{"formula": "KLi2InF6", "sg": "R-3, No. 148", "xc": "DFT-HSE06", "theoretical direct gap E_g,dir [eV]": 7.853}
{"formula": "IrIn2", "sg": "Fddd, No. 70", "xc": "DFT-r2SCAN", "V/N [Å^3/atom]": 20.0}